| crystal | symmetry | theory | highest phonon frequency [cm-1] | highest longitudinal phonon frequency at gamma [cm-1] | mean phonon frequency [cm-1] | Debye temperature of the mean phonon frequency [K] | widest phonon gap [cm-1] | zero point energy [meV/atom] |
|---|---|---|---|---|---|---|---|---|
| YScS3 | No. 62 | r2SCAN | 396 | 396 | 209 | 401 | 0 | 38.9 |
| LiOsF6 | No. 148 | r2SCAN | 696 | 695 | 313 | 600 | 197 | 58.2 |
| melilite-type La2Be2GeO7 | - | r2SCAN | 996 | 992 | 417 | 800 | 62 | 77.6 |
| Na3VO3S | No. 161 | r2SCAN | 914 | 914 | 296 | 568 | 352 | 55.1 |
| Sr4OBr6 | No. 186 | r²SCAN+rVV10 | 396 | 396 | 126 | 242 | 161 | 23.5 |
| Al2CrS4 | No. 82 | r2SCAN | 503 | 503 | 262 | 503 | 35 | 48.8 |
| Cu6TaNbSe8 | No. 216 | r2SCAN | 321 | 321 | 155 | 298 | 57 | 28.9 |
| CuAl5Se8 | No. 216 | r2SCAN | 393 | 393 | 195 | 375 | 14 | 36.3 |